Computed values

Calculations on tetragonal AgZn2GaS4 (I-42m) with r²SCAN yield a D_calc of 4.42 g/cm³, a formation energy ΔEcp relative to the most competing phases of 10 meV atom⁻¹ and a cohesive energy of 3.36 eV/atom.